Calculated properties

Mn6Te5S in R3, +0.8% uniaxial strain along [11-20]; r2SCAN; net magnetic moment 0.0 μB/atom